| formula | space group | case | method | remark | result | experiment |
|---|---|---|---|---|---|---|
| wurtzite SiGe | P63mc | (10-10) surface, 10.3 Å film, hydrogen-capped | DFT-PBEsol | - | ionisation energy 4.30 eV | - |
| Hf2ZrTiN4 | P2/m | Nb substituting for Ti, 1 in 4 | PET-OMAD-S (machine-learned potential) | - | substitution energy 1.26 eV | - |
| ThCr2Si2-type LaNi2As2 | - | (101)-oriented surface, d_slab = 3.8 Å | DFT-r2SCAN | - | DOS within ~0.2 eV of EF 0.676 states/eV per atom | - |
| MnSe | Fm-3m | (001) surface, 5.2 Å film | DFT-PBEsol | not the ground state | magnetic moment 2.32 μB/atom | - |
| CoNiGeSi | P21, no. 4 | (100)-oriented surface, d_slab = 9.2 Å | DFT-PBE | - | specific surface energy 1.13 J/m² | - |
| Ge2Sb2Se5 | P-3m1 | - | r2SCAN+rVV10 | - | theoretical Eg (direct) 0.329 eV | - |
| Cu2Al3 | P-3m1, no. 164 | (10-10)-oriented surface, d_slab = 14.4 Å | PBE+D3(BJ) | doubtful: it includes the strain energy of another functional's geometry | specific surface energy 1.92 J/m² | - |
| AuCuSn2 | R3, no. 146 | - | DFT-PBEsol | - | cell parameter a 7.357 Å; c lattice constant 15.71 Å | - |
| α-CuV2O6 | P-1, no. 2 | (100)-oriented surface, d_slab = 6.7 Å | r2SCAN+D3(BJ) | doubtful | magnetic moment 0.11 μB/atom | - |
| Ge2Sb2Te5 | P-1, no. 2 | (100)-oriented surface, d_slab = 10.2 Å | PET-OMat-S (machine-learned potential) | - | specific surface energy 0.12 J/m² | - |
| TaWC2 | P-6m2, no. 187 | - | DFT-r2SCAN | - | cell parameter a 2.976 Å; c lattice constant 5.717 Å; crystallographic density Dx 14.72 g/cm³; mean distance to the closest neighbouring atom 2.218 Å; mean W–neighbor distance (6 nearest neighbors) 2.200 Å | - |
| Na4Se5S | Cm, no. 8 | - | DFT-r2SCAN | - | V/N 24.3 Å³/atom | - |
| NbMn | Cmmm, no. 65 | (010)-oriented surface, d_slab = 9.0 Å | DFT-PBE | - | DOS within ~0.2 eV of EF 1.079 states/eV per atom; spin polarization near the Fermi level -0.93 %; highest spin moment of any atom 1.969 μB | - |
| eta2-AlCu | C2/m | (100) surface, 13.9 Å film | DFT-PBE | - | work function Φ 3.99 eV | - |
| BAlAsBi | R3m, no. 160 | (11-20)-oriented surface, d_slab = 5.9 Å | HSE06@PBE | doubtful: the step to a band edge, which was taken from another method's bands, may not hold here | ionisation energy 4.66 eV | - |
| YCBr | - | sheet | DFT-PBEsol | - | work function Φ 4.63 eV | - |
| C15 HfW2 | Fd-3m, no. 227 | Re dopant on a W site (Re_{W}), 1-in-16 replacement | DFT-r2SCAN | - | DOS within ~0.4 eV of EF 0.397 states/eV per atom | - |
| BaSrMoO4 | I4mm, no. 107 | - | DFT-PBE | - | cell parameter a 3.971 Å; c lattice constant 13.34 Å; crystallographic density Dx 6.079 g/cm³; mean distance to the closest neighbouring atom 2.192 Å; mean Mo–neighbor distance (6 nearest neighbors) 2.032 Å | - |
| zinc-blende GaAs | F-43m | - | SevenNet-l3i5 (machine-learned potential) | - | formation energy per atom -0.35 eV per atom | formation enthalpy = -17 kcal/mol, or -0.369 eV/atom (298 K) |
| SnGeO4 | P-421m | Ga substituting for Sn, 1 in 4 | DFT-r2SCAN | - | cell parameter a 4.566 Å; c lattice constant 6.043 Å; mean dopant-site bond length (CN = 6) 1.990 Å; relative change in volume per atom -1.881 % | - |
| Hf4CN2 | I-4m2, no. 119 | As dopant on a N site (As_{N}) (site 1 of 2), 1-in-10 replacement | DFT-PBEsol | - | DOS within ~0.4 eV of EF 0.472 states/eV per atom | - |
| YFe3 | R-3m | - | DFT-PBE | - | V/N 15.1 Å³/atom | - |
| Ag2Mg4Ga2Se7S | Pm, no. 6 | - | DFT-r2SCAN | - | orientationally averaged effective hole mass (harmonic average) 0.681 m₀; excess enthalpy over a mechanical mixture of Pmn21 AgMg2GaS4 and Pmn21 AgMg2GaSe4 0.894 meV per atom | - |
| R-phase BiFeO3 | - | neutral Fe-on-Bi antisite defect (Fe_{Bi}), supercell of 30 atoms | HSEsol | - | theoretical largest energy gap near the Fermi level 2.495 eV; theoretical HOMO-LUMO energy gap ΔEHL 2.495 eV; net spin magnetisation per cell 5 μB; highest spin moment of any atom 4.193 μB | - |
| NbWS4 | P-6m2, no. 187 | neutral W vacancy (V_{W}), supercell of 24 atoms | optB88-vdW | - | DOS within ~0.4 eV of EF 0.671 states/eV per atom | - |
| Pd | Fm-3m, no. 225 | (111)-oriented surface, d_slab = 6.7 Å | RPBE | doubtful: it includes the strain energy of another functional's geometry | specific surface energy 1.10 J/m² | Pd (fcc, Fm-3m): mean surface energy = 2.1 J/m² |
| Hf2TiCN2 | Imm2, no. 44 | - | WC | doubtful: it includes the strain energy of another functional's geometry | formation energy per atom -1.80 eV per atom | - |
| CoPt2NiSi2 | R3m, no. 160 | - | DFT-PBEsol | - | theoretical energy band gap 0.00 eV | - |
| PtHg4 | Im-3m, no. 229 | - | DFT-PBEsol | - | DOS within ~0.4 eV of EF 0.186 states/eV per atom | - |
| MgPt2Al | P21 | - | DFT-PBEsol | without LO-TO splitting | highest optical phonon frequency at Γ 351 cm^-1 | - |
| Hf2Ti2NbC4N | Imm2 | - | DFT (LDA) | - | DOS within ~0.4 eV of EF 0.256 states/eV per atom | - |
| SrAlGe | P-6m2, no. 187 | (11-20)-oriented surface, d_slab = 8.6 Å | DFT-PBEsol | - | work function Φ 3.83 eV | - |